Computed values

Ti5WRu6 (space group Immm)
functional: DFT-r2SCAN
interband contribution to ε_2 at 3 eV: 30
interband contribution to ε_2 at 5 eV: 15

Zr2RhAu6 (space group C2/m, No. 12)
functional: DFT-r2SCAN
interband contribution to ε_2 at 3 eV: 18
interband contribution to ε_2 at 5 eV: 9.4

HfTiW14 (space group Cmmm, No. 65)
functional: DFT-r2SCAN
interband contribution to ε_2 at 3 eV: 19
interband contribution to ε_2 at 5 eV: 19

Ni4Zn3 (space group R-3, No. 148)
functional: DFT-r2SCAN
interband contribution to ε_2 at 0.5 eV: 77
interband contribution to ε_2 at 0.75 eV: 59
interband contribution to ε_2 at 1 eV: 37
interband contribution to ε_2 at 1.25 eV: 33
interband contribution to ε_2 at 1.5 eV: 24
interband contribution to ε_2 at 2 eV: 16

Ba2Pt (space group R-3m, No. 166)
functional: r2SCAN+rVV10
interband contribution to ε_2 at 3 eV: 3.1
interband contribution to ε_2 at 5 eV: 4.0

Ra2LuIrO6 (space group Fm-3m, No. 225)
functional: DFT-r2SCAN
interband contribution to ε_2 at 3 eV: 1.3
interband contribution to ε_2 at 5 eV: 1.3

Ag4GaTe5 (space group I4/m, No. 87)
functional: r2SCAN+rVV10
interband contribution to ε_2 at 3 eV: 7.5
interband contribution to ε_2 at 5 eV: 6.6

Ba3YbTa2O9 (space group P-3m1, No. 164)
functional: DFT-r2SCAN
interband contribution to ε_2 at 0.5 eV: 8.7
interband contribution to ε_2 at 0.75 eV: 4.5
interband contribution to ε_2 at 1 eV: 3.2
interband contribution to ε_2 at 1.25 eV: 1.8
interband contribution to ε_2 at 1.5 eV: 1.2
interband contribution to ε_2 at 2 eV: 2.0

WRh2Ir (space group Amm2)
functional: DFT-r2SCAN
interband contribution to ε_2 at 3 eV: 43
interband contribution to ε_2 at 5 eV: 11

Ba2CaPt9 (space group R-3m, No. 166)
functional: DFT-r2SCAN
interband contribution to ε_2 at 3 eV: 11
interband contribution to ε_2 at 5 eV: 6.0

Y4NiAl (space group F-43m, No. 216)
functional: DFT-r2SCAN
interband contribution to ε_2 at 0.5 eV: 64
interband contribution to ε_2 at 0.75 eV: 40
interband contribution to ε_2 at 1 eV: 35
interband contribution to ε_2 at 1.25 eV: 26
interband contribution to ε_2 at 1.5 eV: 23
interband contribution to ε_2 at 2 eV: 20

NiTiTe2 (space group Cmce, No. 64)
functional: r2SCAN+rVV10
interband contribution to ε_2 at 0.5 eV: 19
interband contribution to ε_2 at 0.75 eV: 21
interband contribution to ε_2 at 1 eV: 12
interband contribution to ε_2 at 1.25 eV: 13
interband contribution to ε_2 at 1.5 eV: 16
interband contribution to ε_2 at 2 eV: 14